crystal	case	theory	remark	oxygen K-edge photoabsorption onset (defined by σ reaching 0.25 Mb) [eV]	O K-edge XAS centroid (528–548 eV) [eV]	O K-edge XANES peak energy (peak 1 of 3) [eV]	O K-edge NEXAFS peak energy (2nd peak out of 3) [eV]	O K-edge XANES peak position (peak 3 of 3) [eV]
InGaZnO₄ quenched into the amorphous state at 3 K ps⁻¹	O atom (neighbours Ga at 1.85 Å (which has 5 O), Zn at 2.08 Å (4 O), In at 2.16 Å (6 O), In at 2.19 Å (6 O)), defect-free quenched configuration #4, spectral broadening 1 eV, measured ZnO peak used as the energy calibration standard	r2SCAN with half a core hole	such values missed their lab check; a learned potential made the glass	532.51	538.97	535.4	540.0	543.4